rhombohedral InScSe2 in R-3m by HSE => cell length a 3.924 angstrom, c-axis length 23.07 angstrom, D_calc 5.145 g/cm3, mean nearest-neighbour distance 2.856 angstrom, mean interatomic distance between indium and its 6 nearest neighbouring atoms 3.251 angstrom
hexagonal Cr3Hf2Ir in P6_3/mmc by r²SCAN => cell length a 4.934 angstrom, c-axis length 8.538 angstrom
tetragonal AgCuSi2Sr in I-4m2, point defect Zn_Si, substitution level 1/10 by r²SCAN => cell length a 4.319 angstrom, c-axis length 10.15 angstrom, mean distance between the dopant and its 5 nearest neighbours 2.613 angstrom, relative change in volume per atom 0.939 %
monoclinic Ge4Ni3 in C2/m by r²SCAN => cell length a 11.20 angstrom, unit-cell edge length b 3.739 angstrom, c-axis length 4.817 angstrom, D_calc 7.888 g/cm3, mean nearest-neighbour distance 2.387 angstrom, β angle of the conventional unit cell 103.2 °